DFT results

calcium metaniobate (CaNb2O6) [No. 14] by HSE → calculated least direct gap 4.76 eV
Fe2ThSi [No. 63] by r2SCAN+rVV10 → formation energy -0.25 eV/atom
Mo3HgTe6 [No. 160] by r2SCAN+rVV10 → volume 26.3 Å³/atom
Bi5La3O8I4Cl4 [No. 25] by r²SCAN → electronic permittivity by r2SCAN 5.51
KCa2Ta3O10 [P21/m] by r²SCAN → volume 13.9 Å³/atom
ScHfW3C5 [P3m1] by r²SCAN → calculated band gap 0.00 eV
RuCaO4 [No. 60], (121) surface plane by r2SCAN+rVV10 → surface energy 0.78 J/m2
cinnabar mercury telluride by G0W0 from r2SCAN (with r2SCAN's spin-orbit coupling added) → calculated least direct gap by G0W0 with spin-orbit coupling 1.01 eV, calculated excess of the least direct gap over the band gap by G0W0 with spin-orbit coupling 0.07 eV
Zr2ScN2Te [No. 194] by r²SCAN → magnetic moment 0.00 μB/atom
Ta3SbO9 [No. 11] by HSE → volume 13.9 Å³/atom
Be3ZnCd4S8 [No. 5], (001) surface plane by r2SCAN+rVV10 → surface energy 0.66 J/m2
Mg2La3Si3 [No. 193], face: (0 0 1) by r2SCAN+rVV10 → mean surface energy of the equilibrium shape 0.96 J/m², share of the equilibrium shape on its main form of face 29 %, flatness of the equilibrium shape 1, elongation of the equilibrium shape 1.06, sphericity of the equilibrium shape 0.93, formation energy of a 5 nm particle -0.318 eV per atom
MgCaGeO4 [No. 62] by HSE → calculated least direct gap 5.56 eV
YLaI2Cl4 [No. 155], site: La1 by r2SCAN+U, at the excited state's structure → depth of Ce³⁺'s 5d level below the conduction band 1.03 eV
BeZnS2 [No. 92] by HSE → formation energy -1.02 eV/atom
Al2Ag2Te3Se [No. 5], (110) surface plane by r2SCAN+rVV10 → semilocal electron affinity 3.86 eV, semilocal ionisation energy 5.49 eV
CuLiSiS3 [No. 9] by r2SCAN+rVV10 → formation energy -0.87 eV/atom
Sn2CdMgAs4 [No. 82] by r²SCAN → calculated least direct gap 0.51 eV
Al6Na8HSi6O26F [No. 1] by HSE → calculated band gap 4.96 eV
KTa3MoSi8N16 [P-6m2], (0001) surface by r²SCAN (remark: may be polar) → surface energy 0.42 J/m2
CsRh3O6 [P-4] by r²SCAN (remark: the magnetic order is undecided) → largest atomic moment 0.35 μB, magnetisation 0.09 T, size of the spin polarisation at Fermi level 9 %, lead of parallel spins over the best other order 2 meV per magnetic atom
HoTlO2 [No. 166] by r²SCAN → bulk modulus 98 GPa
MoKO3F [No. 11] by DD-r2SCANH with spin-orbit coupling → calculated band gap 6.48 eV
CoAgTe4 [No. 14] by r2SCAN+rVV10 → shear modulus 31 GPa, Young's modulus 80 GPa
Mo3S8 [No. 156] by r2SCAN+rVV10 → static permittivity that screens a point charge 7.4
AlYBr6 [No. 2] by r²SCAN → volume 36.2 Å³/atom
PtNi5Mg3 [No. 166], (01-15) surface plane by r²SCAN → surface energy 1.81 J/m2
Rh2Mo3O12 [R-3] by r2SCAN+U → magnetic moment 0.00 μB/atom
SnLuF7 [No. 14], (100) surface plane by r²SCAN → surface energy 0.84 J/m2
Hf2Ru5OsAl4 [P-3m1] by r²SCAN → density 11.00 g/cm³, energy above competing phases 34 meV/atom, cohesive energy 6.28 eV/atom, states at Fermi level 0.65 per eV per atom
TiGd2O5 [No. 14] by HSE (remark: the magnetic order is undecided) → largest atomic moment 6.87 μB, magnetisation 0.00 T, lead of parallel spins over the best other order -2 meV per magnetic atom
spinel cobalt chromite [No. 227] by r²SCAN → shear modulus 83 GPa, Young's modulus 218 GPa